rev-vdW-DF2//r²SCAN+rVV10 run on bare Ge(001)-2×1 surface, reaction GeCl2(g) → GeCl2* (addition to dangling bonds; the Ge atom bridges the two sites) at the two atoms of one dimer (bare Ge and bare Ge), in-plane supercell area 2.56 nm² (remark: not checked against measurements; one of the step's bonds has already formed) finished: E_ads before reaction (negative = bound) = -0.80 eV
rev-vdW-DF2//r²SCAN+rVV10 run on chlorine-terminated Si(001)-2×1 surface, in-plane strain −1.5% (positive = tensile), reaction H2(g) + Cl* → H* + HCl(g) (exchange with a surface group; the two bonds swap partners) at a surface Si atom, in-plane supercell area 2.29 nm² (remark: not checked against measurements) finished: E_ads before reaction (negative = bound) = -0.04 eV, reaction energy ΔE, separated reactants → separated products = 0.75 eV, reaction energy to the adsorbed product state, referenced to the separated reactants, before desorption = 0.61 eV, desorption energy of the gas-phase product = 0.14 eV
r²SCAN+rVV10 run on OH-covered amorphous SiO2 (4.1 nm⁻²), etch step (*O)Si(OH)3 + H2O(g) → *OH + Si(OH)4(g) (H2O breaking the last Si-O back bond; once the site has reacted with 1 H2O), 1.45 nm² cell, Si site starting with 1.61, 1.62, 1.63 and 1.64 Å bonds to O (remark: not checked against measurements; one patch of a glass that a learned potential made; one site of one small amorphous model; the surface is metastable, as it has a lower form) finished: E_ads before reaction (negative = bound) = -0.79 eV, overall reaction energy, separated reactants to separated products = 0.89 eV, ΔE_rxn (separated reactants → separated products, most favourable site found) = 0.75 eV, reaction energy to the adsorbed products, referenced to the separated reactants, excluding desorption = -0.43 eV, desorption energy of the volatile product = 1.32 eV
ωB97M-V//r²SCAN+rVV10 run on β-Si3N4(0001), surface coverage 6.0 NH2 nm⁻² and 6.0 NH nm⁻², reaction N-H* + Hf(NEtMe)4 → N-Hf(NEtMe)3* + HNEtMe (first ligand exchange), in-plane supercell area 1.50 nm² (remark: not checked against measurements) finished: E_ads before reaction (negative = bound) = -1.04 eV, reaction energy ΔE, separated reactants → separated products = -0.67 eV, reaction energy ΔE, separated reactants → separated products, at the most favorable site found = -0.87 eV, reaction energy to the adsorbed product state, referenced to the separated reactants, before desorption = -0.65 eV
HSE06-D3(BJ)//r²SCAN+rVV10 run on H-precovered Si(001)-(2×1), reaction site excepted, with one C atom as the nearest non-bonded top-layer neighbour of like type, reaction Ge2H6(g) → GeH3* + GeH3* (dissociative adsorption) at the two atoms of one dimer (bare Si and bare Si), in-plane supercell area 2.36 nm² (remark: not checked against measurements) finished: E_ads before reaction (negative = bound) = -0.63 eV, reaction energy at the most stable site found, from separated reactants to product = -2.86 eV
RPBE//r²SCAN+rVV10 run on Si0.5Ge0.5(100)-(2×1) slab whose dimer atoms each carry one H, reaction Si-H* + MoO2Cl2 → Si-MoO2Cl* + HCl (ligand exchange on a hydrogen-ended surface), in-plane supercell area 1.22 nm² (remark: not checked against measurements; one random arrangement of the alloy) finished: E_ads before reaction (negative = bound) = 0.43 eV, reaction energy ΔE, separated reactants → separated products = 1.05 eV, reaction energy to the adsorbed product state, referenced to the separated reactants, before desorption = 1.13 eV, desorption energy of the gas-phase product = -0.08 eV
rev-vdW-DF2//r²SCAN+rVV10 run on monolayer MoS2, with one top S in 16 missing, etch step HCl(g) → Cl (on 1 Mo) + H (on 2 Mo) (HCl splitting its H-Cl bond, starting over Mo and S), 1.40 nm² cell (remark: not checked against measurements) finished: E_ads before reaction (negative = bound) = -0.23 eV, ΔE from the separated reactants to the product = -0.10 eV
ωB97M-V//r²SCAN+rVV10 run on hydroxylated monoclinic-phase ZrO2 (-111), bridging OH site density 4.5 per nm², reaction O-Zr(NMe2)3* + O3 → O-Zr(NMe2)2(NMeCH2-OOOH)* (oxidant's insertion; following O-H* + Zr(NMe2)4 → O-Zr(NMe2)3* + HNMe2; the grafted Zr is bonded to two O of the surface), in-plane supercell area 1.33 nm² (remark: not checked against measurements; an electron probably moves on adsorption; the surface has already gained unpaired spins) finished: E_ads before reaction (negative = bound) = -1.37 eV